First-principles data

Formula  Symmetry  System  Method  Result
BiIn₄P₃  Amm2  -  r2SCAN+rVV10  cutoff MFP giving half of the total lattice thermal conductivity at 300 K by the BTE with the r2SCAN meta-GGA 40.5 nm; relative weight of four-phonon processes in the scattering of heat-conducting phonons at 300 K (r2SCAN Boltzmann transport) 22.8 %
Ga₂Mg₂S₅  P3̄m1  temperature: 300, mass of: Ga, mass: 115.0  Boltzmann equation in r2SCAN+rVV10, with Ga's mass set to 115  κl,avg (300 K, BTE, r2SCAN, mass of one element modified) 9.09 W m-1 K-1; lattice thermal conductivity along the most conductive direction at 300 K (BTE, r2SCAN, atomic mass of one element changed) 12.96 W m-1 K-1; smallest principal component of the lattice thermal conductivity tensor at 300 K from the Boltzmann transport equation with r²SCAN and a modified mass for one element 1.35 W m-1 K-1; r2SCAN-BTE phonon thermal conductivity anisotropy factor (highest/lowest direction) at 300 K after changing the atomic mass of one element 9.57; r2SCAN BTE isotope-pure κph at T = 300 K, averaged over directions, with one element assigned a different mass 9.44 W m-1 K-1; mean phonon Γ/ω at 300 K (r2SCAN BTE, atomic mass of one species altered) 1.36 %